DFT results

When an extra O atom in amorphous Mo2C (in one cell, at the highest saddle of the easiest endless path, with nearby atoms Mo 1.94, Mo 1.94, Mo 2.01 Å away) is calculated with r²SCAN (remark: a learned potential made the glass), the AIM charge of O is -1.14 e, the estimated partial volume per O atom is 5.7 Å³ and the displacement of the most displaced host atom (C) is 0.54 Å.
When an O atom (bonded to C; one of 5 alike) of intact adsorbed dicobalt hexacarbonyl tert-butylacetylene on bare a-InGaZnO4 surface (coverage 0.86 per nm²) is calculated with r2SCAN on r2SCAN+rVV10 geometries (remark: one small patch, and a learned potential made the glass), the Q_Bader of O (ground state) is -1.14 e and the CLS_max − CLS_min for O 1s over like atoms (initial state) is 0.27 eV.
We ran r²SCAN on a defect pair of a Si monovacancy and a C-for-Si substitution in alpha-quartz SiO2 (charge 0, atom: O with 2 O at 1.42 to 1.49 Å, part of the defect) and found that its QTAIM atomic charge of O in the ground state is -0.04 e and its change in O Bader charge relative to the perfect crystal is 1.58 e.
We ran r²SCAN on a N-for-O substitution in monoclinic HfZrO4 (space group Pc) (polar orthorhombic phase, Hf and Zr in alternate (001) planes, charge +3, on the O site with 2 Zr at 2.04 to 2.16 Å and 1 Hf at 2.13 Å) and found that its net atomic charge from Bader analysis for one O atom 3.8 Å from the center of the defect is -1.34 e, its net atomic charge from Bader analysis for one O atom 4.1 Å from the center of the defect is -1.32 e and its net atomic charge from Bader analysis for one O atom 5.0 Å from the center of the defect is -1.31 e.
When a Be-for-Al substitution in alpha-Al2O3 (space group R-3c) (charge -1) is calculated with r²SCAN, the mean Bader charge on 3 O atoms at 1.6 Å from the defect centre is -1.69 e, the mean Bader charge on 3 O atoms at 2.5 Å from the defect centre is -1.65 e, the mean Bader charge on 3 Al atoms at 2.9 Å from the defect centre is 2.51 e, the mean Bader charge on 3 Al atoms at 3.0 Å from the defect centre is 2.51 e, the mean Bader charge on 3 O atoms at 3.0 Å from the defect centre is -1.68 e and the net atomic charge from Bader analysis for one Al atom 3.1 Å from the center of the defect is 2.52 e.
We ran r2SCAN on r2SCAN+rVV10 geometries on a surface O atom (bonded to 3 La, and to Si of the adsorbate; 0.5 Å above the adsorbate-free surface's top heavy atom) beside the adsorbed product of the step SiMe3(NMe2) → SiMe3* + NMe2* on bare hexagonal La2O3(0001) (coverage 0.83 per nm²) (remark: the product may have lower forms) and found that its Q_Bader of O (ground state) is -1.58 e.
When an O atom (bonded to 4 Zr at 2.06 to 2.61 Å; 4.3 Å into the monoclinic ZrO2(010) from the electrode's outer plane) in a stack of TiN(001)/m-ZrO2(010)/TiN(001) stack is calculated with r²SCAN (remark: one small model of the interface; the stack has a lower, rebuilt form; the stack's own moments are left out), the topological (Bader) charge of O in the ground state is -1.35 e.
When a defect pair of an O monovacancy and a Ga-for-In substitution in c-In2O3 (charge +2, on the In site with 6 O at 2.13 to 2.23 Å, atom: O with 1 Ga at 1.96 Å and 3 In at 2.14 to 2.41 Å, 2.0 Å from the defect) is calculated with r²SCAN, the QTAIM atomic charge of O in the ground state is -1.28 e and the change in O Bader charge relative to the perfect crystal is 0.01 e.
We ran r2SCAN on r2SCAN+rVV10 geometries on an O atom (bonded to H and C, and to Hf of the surface; donating an H bond to F) of intact adsorbed MeOH on F-terminated m-HfO2(-111) (18.3 F nm⁻²) (coverage 0.76 per nm²) (remark: the surface is metastable, as it has a lower form; a bond of the surface opens) and found that its Q_Bader of O (ground state) is -1.25 e, its Bader charge of O with the core hole (hole charge included) is -0.76 e and its adsorbate's uptake of Bader electrons in response to core ionisation (overstates the charge transfer) is 0.18.
When an yttrium–oxygen divacancy in cubic Y2O3 (space group Ia-3) (charge -1, on the Y site with 6 O at 2.25 to 2.33 Å) is calculated with r²SCAN, the mean Bader charge on 2 O atoms at 2.6 Å from the defect centre is -1.43 e, the net atomic charge from Bader analysis for one Y atom 2.9 Å from the center of the defect is 2.14 e, the net atomic charge from Bader analysis for one O atom 3.0 Å from the center of the defect is -1.42 e, the net atomic charge from Bader analysis for one O atom 3.2 Å from the center of the defect is -1.42 e, the net atomic charge from Bader analysis for one Y atom 3.2 Å from the center of the defect is 2.16 e and the net atomic charge from Bader analysis for one Y atom 3.3 Å from the center of the defect is 2.16 e.
When a surface O atom (bonded to 3 Mo, and to B of the adsorbate; 0.2 Å above the adsorbate-free surface's top heavy atom; one of 2 alike) beside reacted B2H6 (split into B2H5 (on Mo and O) and H (on Mo)) on 0.5 ML O(3-fold hollow)/Mo(110)-(2×1) (coverage 0.89 per nm²) is calculated with r2SCAN on r2SCAN+rVV10 geometries (remark: other products may be lower), the Q_Bader of O (ground state) is -1.37 e, the Bader charge of O with the core hole (hole charge included) is -0.89 e and the CLS_max − CLS_min for O 1s over like atoms (initial state) is 0.31 eV.
When an O atom (bonded to C and Si) of intact adsorbed Si(OEt)4 on adsorbate-free Ru(0001) (coverage 0.99 per nm²) is calculated with r2SCAN on r2SCAN+rVV10 geometries (remark: the hole is probably overscreened in this small cell; a charge-transfer final state, so the main line may lie higher), the Bader charge of O with the core hole (hole charge included) is -0.81 e and the adsorbate's uptake of Bader electrons in response to core ionisation (overstates the charge transfer) is 0.54.
When a defect pair of interstitial O and interstitial O in monoclinic Ga2O3 (charge 0, on the O site with 3 Ga at 1.84 to 1.94 Å, atom: O with 3 Ga at 1.84 to 1.90 Å, 2.5 Å from the defect) is calculated with r²SCAN, the QTAIM atomic charge of O in the ground state is -1.27 e and the change in O Bader charge relative to the perfect crystal is 0.03 e.
When an O atom (in ClMoO2; bonded to Mo) of the adsorbed product of the step MoO2Cl2 → MoO2Cl* + Cl* on bare Pt(111) (coverage 0.94 per nm²) is calculated with r2SCAN on r2SCAN+rVV10 geometries (remark: the program warned about the relaxation's electronic state; the product may have lower forms), the Q_Bader of O (ground state) is -0.77 e, the Bader charge of O with the core hole (hole charge included) is -0.56 e and the adsorbate's uptake of Bader electrons in response to core ionisation (overstates the charge transfer) is 0.81.
When interstitial O in B1 MgO (charge 0, atom: O with 6 Mg at 2.05 to 2.17 Å and 1 O at 2.53 Å, 3.7 Å from the defect) is calculated with r²SCAN, the QTAIM atomic charge of O in the ground state is -1.66 e and the change in O Bader charge relative to the perfect crystal is 0.01 e.
We ran r2SCAN on r2SCAN+rVV10 geometries on an O atom (bonded to Ru, and to Si of the surface) of intact adsorbed RuO4 on amorphous Si3N4 with 4.3 NH2 and 4.3 NH per nm² (coverage 0.86 per nm²) (remark: one small patch, and a learned potential made the glass; the surface is metastable, as it has a lower form; a bond of the surface opens; less sure, as electrons probably drifted into a level that the hole pulls down) and found that its Bader charge of O with the core hole (hole charge included) is -0.79 e and its adsorbate's uptake of Bader electrons in response to core ionisation (overstates the charge transfer) is 0.37.